Task: estimate the HISS+SOC result for BaCdOS [#186].
Answer: calculated band gap 3.50 eV

Q: What does TPSSh give for magnesium zinc telluride (MgZn5Te6) [#156] ((10-10) in-plane biaxial strain of -0.8%)?
A: The calculated band gap is 2.12 eV.

Task: estimate the RS-DDH result for Rb4SeTe [#166].
Answer: calculated band gap 3.58 eV

Task: estimate the B3PW91 result for Al2CO (aluminum monoxycarbide) [#166] (P = 3 GPa).
Answer: calculated band gap 2.25 eV

Task: estimate the HSE06 result for calcium indium nitride (Ca3InN) [#221].
Answer: calculated band gap 0.00 eV

Q: What does HSE06 give for PdNiGe [P4/nmm] (+1.5% biaxial strain in the (110) plane, other dimensions held)?
A: The calculated band gap is 0.00 eV.

Q: What does DD-r2SCANH give for LiScAlBiO6 [#146] (uniaxial strain ∥ [1-100]: +1.5%)?
A: The calculated band gap is 3.46 eV.

Experimentally, LiF (Fm-3m) has a band gap of 13.7 eV (single crystal, optical absorption).
Q: What does HSE06 give for LiF [P63/mmc]?
A: The calculated band gap is 9.88 eV.

Experiment gives CuGaTe2 (I-42d) a band gap of 1.23 eV (chalcopyrite).
Task: estimate the r2SCAN+SOC result for chalcopyrite CuGaTe2 [I-42d].
Answer: calculated band gap 0.54 eV

Q: What does HSE06 give for cesium aluminum silicide (CsAlSi) [#187]?
A: The calculated band gap is 0.54 eV.

Q: What does HISS give for CaScLi2Ga2 intermetallic [#164] (with the lattice vectors of CaScCu2Ga2)?
A: The calculated band gap is 0.00 eV.

Task: estimate the r2SCAN+rVV10 result for silver boride (Ag2B) [#225].
Answer: calculated band gap 0.00 eV